Computed values

Q: What does harmonic transition-state theory on rev-vdW-DF2 give for HCOOH* dissociation to COOH* + H* on Cl/Ru(0001) with 5.9 Cl atoms/nm² (1.02 nm² cell) (remark: this method missed its lab check on clean surfaces' barriers; any barrier to entering the layer is left out)?
A: The log10 of the reaction probability per collision from the gas (300 °C, if the layer doesn't block it) is -3.7.

Q: What does harmonic transition-state theory on rev-vdW-DF2 give for the bond-breaking step MoO₂I₂* → MoOI₂* + oxygen adatom on molybdenum (321) with a preadsorbed NH density of 12.6 nm⁻² (1.11 nm² cell) (remark: this method missed its lab check on clean surfaces' barriers; the barrier may be too high, as the path starts above the reactants' lowest state; the layer rearranges into a higher form than its reference, and a lower one may exist; may be too fast, as any rise to the separated fragments isn't counted)?
A: The log10 of the reaction probability per collision from the gas (300 °C, if the layer doesn't block it) is 0.0.